Formula, Symmetry, Case, Method, Remark, Result
OH-terminated amorphous Al₂O₃ (7.2 OH nm⁻²), -, "reaction OH* + imidazole → N2C3H3* + H2O, simulation cell cross-section 1.11 nm²", HSE06-D3(BJ)//r²SCAN+rVV10, not checked against measurements; one patch of a glass that a learned potential made; other bonds change too; the slab has a lower form, energy change of reaction from isolated reactants to adsorbed products -0.14 eV; ΔE_rxn (separated reactants → separated products) 0.81 eV; energy required to desorb the gaseous product 0.95 eV
Cl_O defect in amorphous In₂O₃, -, "at an O position whose bonds to In were 2.09, 2.14, 2.21 and 2.27 Å long before the defect was created", HSE06, a learned potential made the glass; not checked against measurements; one site in one model; a lower form of another sort isn't counted, "incorporation energy of ½Cl₂ into the O vacancy (initial charge 0, final charge +1, Fermi energy at the CBM, negative if exothermic) -1.52 eV; incorporation energy of ½Cl₂ into the O vacancy (initial charge +2, final charge +1, Fermi energy at the CBM, negative if exothermic) -0.92 eV"
clean (100) surface of TiN, -, "surface Ti atom (bonded to 5 N, and to N of the adsorbate; 0.1 Å below the adsorbate-free surface's top heavy atom; one of 2 alike) beside the adsorbed product of the step Hf(NEtMe)4 → Hf(NEtMe)3* + NEtMe*, coverage = 0.86/nm2", RPBE ΔSCF on r²SCAN+rVV10 geometries, "its lab check passed, but had no case like this; its calibration, in a metal, may not carry over; the product may have lower forms", "E_B(Ti 2p3/2) (E_F = 0, calibrated to one experimental line) 454.64 eV"
wurtzite AlN, "P6₃mc, #186", "point defect Bᵢ, +1 charge state, excluding phonon scattering by free carriers, isotropic average", r²SCAN + T-matrix and Boltzmann transport, this method missed its lab check on dopants that give free carriers; the defect's scattering is probably a little low, "lattice thermal conductivity at 300 K for a defect concentration of 1 × 10¹⁷ cm⁻³ 344 W/m·K; phonon thermal conductivity at 300 K and a defect density of 1 × 10¹⁸ cm⁻³ 337 W/m·K; k_L (300 K, defect conc. 1e19 cm⁻³) 288 W/m·K; κ_latt(300 K) at a defect concentration of 1×10²⁰ cm⁻³ 162 W/m·K; lattice thermal conductivity κ_L (300 K, 1e21 defects/cm³) 61.4 W/m·K"
adsorbate-free Ru(0001), -, "band of the Mo-Cl stretch of Cl bonded to Mo (mixed with the Ru-O stretch of O bonded to Mo and Ru; one mode per cell) at the reacting site after the step MoO2Cl2 → MoO2Cl* + Cl*, supercell cross-section 1.0 nm²", rev-vdW-DF2, such values missed their lab check in r2SCAN+rVV10; the product may have lower forms, harmonic vibrational wavenumber ν̃ 393 cm-1
the gas-phase dissociative electron attachment e⁻ + ZnFBr → ZnBr⁻ + F, -, -, B2GP-PLYP-D3(BJ)//ωB97X-D3(BJ), not checked against measurements, thermochemical threshold E_th(0 K) 2.90 eV
SiO₂ glass of ordinary density modelled by the bond-switching method, -, "reaction Si-O + HF → Si-F + H-O of one molecule with one Si-O bond, at a typical Si–O–Si linkage of 130°, breaking bond 1.63 Å, target Si bonded to 4 O, leaving O to 2 Si", r²SCAN on r²SCAN+rVV10 geometries, not checked against measurements; the glass is a bond-switching model, energy of the molecular precursor state relative to the gas-phase molecule plus the empty glass -0.36 eV
perovskite-type SrTiO₃ with 2 Ta on the Ti sublattice and 1 vacancy on the Sr sublattice per 4 formula units, -, "zero-stress geometry in C2, lowest-energy atomic arrangement found, axes chosen so that a_pc ≤ b_pc ≤ c_pc", r²SCAN+rVV10, not checked against measurements; its symmetry isn't settled, lattice constant a 3.912 Å; lattice parameter b 3.927 Å; unit-cell dimension c 3.927 Å; volume per formula unit 60.33 Å^3; average bond angle at anions shared by neighboring octahedra 171.9 deg
reaction ZrFCl₂(g) + e⁻ → ZrCl₂⁺(g) + F(g) + 2e⁻, -, -, B2GP-PLYP-D3(BJ)//ωB97X-D3(BJ), not checked against measurements, thermochemical threshold E_th(0 K) 14.05 eV
amorphous SiO2 with one OH group to six Si (modelled as Si36O75H6), -, "reaction Si-O + NH3 → Si-NH2 + H-O of one molecule with one Si-O bond, at one 1.61 Å bond picked as typical, with the attacked Si bonded to 4 O, and the leaving O to 2 Si at an angle of 134° to the bond", r²SCAN+rVV10, not checked against measurements; the glass is a bond-switching model, energy of the molecular precursor state relative to the gas-phase molecule plus the empty glass -0.42 eV
anatase-type TiO₂ with Ti-site co-doping by 2 Y and 1 Mo per 8 formula units, -, "lowest in energy of the arrangements tried, cell shape and volume relaxed, space group P1, parent anatase cell axes with a ≤ b", LDA, "the same calculation in r2SCAN+rVV10 missed its lab check; the anatase cell is partly reconstructed; the cell is polar, so this may be a frozen ferroelectric's response", soft-mode frequency along the a axis 231 cm-1; ω_soft (E ∥ b) 56 cm-1; soft-mode frequency ω_s in the c direction 396 cm-1; soft-mode fraction of the ionic dielectric constant along a 0.17; fraction of the b-axis ionic permittivity due to the soft mode 0.38; soft-mode dielectric strength normalised to the sum over all polar phonons (E ∥ c) 0.09
"nitrogen incorporated in place of oxygen in an amorphous oxide of In, Ga and Zn in the atomic ratio 4:2:3", -, "O site with Ga–O = 1.85 Å and In–O = 2.09, 2.14 Å before defect formation", r2SCAN, "a learned potential made the glass; not checked against measurements, and a related check on crystals missed; the RPA puts such levels lower in energy; one site in one model; includes a lasting rearrangement of the glass", transition level ε(1-/1+) measured down from the CBM 0.60 eV
single Ni atom on freestanding pristine monolayer GaSe, -, -, HSE06+rVV10 on r²SCAN+rVV10 geometries, not checked against measurements; a trap on the path costs more to leave, barrier to cross the sheet from its landing position 0.64 eV
the gas-phase dissociative ionization e⁻ + GeMe2I2 → GeMeI2⁺ + CH3 + 2 e⁻, -, -, PBE0-D3(BJ)//ωB97X-D3(BJ), not checked against measurements, thermochemical threshold E_th(0 K) 10.29 eV
a-InGaZnO₄ cooled at a rate of 3 × 10¹² K/s, -, "O atom (neighbours Ga at 2.00 Å (which has 5 O), Zn at 2.10 Å (4 O), In at 2.14 Å (5 O), In at 2.43 Å (6 O); 1.91 Å from the defect) at an O vacancy (charge +2; the missing O was bonded to 2 In and 2 Ga; nearest metals Ga at 2.0 Å, Ga at 2.3 Å, In at 2.5 Å, In at 2.5 Å and Ga at 3.0 Å)", HSE06 on r²SCAN geometries, such values missed their lab check; a learned potential made the glass, ¹⁷O quadrupolar coupling constant C_Q 2.16 MHz; EFG tensor asymmetry 0.48
N₂H₄ adsorbed on the clean Si-Co-Si-terminated CoSi₂(111) surface, -, associative (non-dissociative) adsorption at 0.91 nm⁻², r²SCAN+rVV10, -, "surface preparation energy (distortion to the adsorption geometry) 0.05 eV; deformation energy of the adsorbate 0.15 eV; interaction energy of the strained adsorbate and surface in the distortion/interaction analysis -1.72 eV; E_ads,nl (nonlocal dispersion part of the adsorption energy) -0.23 eV; ΔE_ZPE on adsorption 0.09 eV; highest harmonic wavenumber of the adsorbate 3456 cm-1"
amorphous In-Ga-Zn oxide (In:Ga:Zn = 2:1:2), -, "Ga atom (bonded to 4 O at 1.81 to 1.89 Å), defect-free, quenched sample 4", HSE06 on r²SCAN geometries, such values missed their lab check; a learned potential made the glass, quadrupole interaction constant C_Q of the ⁷¹Ga nucleus -8.3 MHz
ionization of [PtCl₂(H₂O)₂] in water to its conjugate base [PtCl₂(OH)(H₂O)]⁻ and H⁺, -, -, ωB97M-V/SMD//B3LYP-D4 with 12 explicit outer waters plus a DLPNO-CCSD(T) correction found without them, the same calculation in ωB97M-V/SMD missed its lab check; the method's mean absolute error on like measurements is 1.9 log units, acidity constant pK_a at 25 °C 5.3
interstitial O in a stack of monoclinic HfO2(010) between W(110) electrodes with 5.6 more O per nm², -, "distance to the outermost electrode plane 1.5 Å, interface 1, sheet density 9.4×10¹³ cm⁻²", r2SCAN, one site in one model; only its sign was checked against measurements, electron barrier shift (positive for an increase in effective work function) 0.03 eV
amorphous oxide with a metal composition of In:Ga:Zn = 5:1:3, -, "In atom (bonded to 6 O; to 5 O without the defect; 2.80 Å from the defect) at interstitial H (charge +1; as a hydroxyl; nearest metals Zn at 2.2 Å, Ga at 2.4 Å, In at 2.5 Å, In at 2.8 Å and In at 2.9 Å)", r2SCAN, "not checked against measurements; a learned potential made the glass; without the cell's charged background, about 0.2 eV higher per unit of positive charge; with the core hole its sign may differ", "initial-state chemical shift of the In 1s binding energy from its mean in the defect-free film 0.23 eV; ΔE_B(In 1s, initial state) with respect to the same site in the defect-free cell 0.30 eV"
"hydroxylated monoclinic HfO2(-111), with 2.3 terminal OH and 2.3 bridging OH per nm²", -, "surface Hf atom (bonded to 6 O, and to O of the adsorbate; 1.8 Å below the adsorbate-free surface's top heavy atom; one of 2 alike) beside the adsorbed product of the step OH* + CF3COOH → O2CCF3* + H2O, coverage 0.76 per nm²", PBEsol ΔSCF on r²SCAN+rVV10 geometries, "its lab check passed, but had no case like this; its calibration, in a metal, may not carry over; the product may have lower forms; less sure for a transition metal in a compound", Hf 4f7/2 core-electron binding energy (CEBE) from the adsorbate-free substrate's vacuum level on a scale anchored to one measured line 21.09 eV
amorphous In-Ga-Zn oxide (In:Ga:Zn = 4:1:1), -, "In atom (bonded to 5 O; 3.73 Å from the defect) at an O vacancy holding one H (charge +1; as H on metal; the missing O was bonded to 2 In and 2 Ga; nearest metals Ga at 1.8 Å, Ga at 2.0 Å, In at 2.3 Å, In at 2.4 Å and Ga at 3.4 Å)", HSE06 on r²SCAN geometries, "such values missed their lab check, which had only other elements; a learned potential made the glass", ¹¹⁵In NQCC (C_Q) -232 MHz
Al_i in amorphous WO₃, -, "charge q = +3, average of all cells", r²SCAN+rVV10 on r²SCAN geometries, not checked against measurements; a learned potential made the glass; a lower path may be missing, migration barrier over 10 Å from the lowest-energy site 2.72 eV
CH₃CCH adsorbate on the Al/Sc-terminated Al₃Sc(111) facet, -, -, rev-vdW-DF2, this method missed its lab check on binding energies, "ΔG of adsorption at 200 °C and a pressure of 10 Pa, harmonic adsorbate model -0.94 eV; ΔG of adsorption at 300 °C and a pressure of 10 Pa, harmonic adsorbate model -0.68 eV; ΔG of adsorption at 400 °C and a pressure of 10 Pa, harmonic adsorbate model -0.43 eV"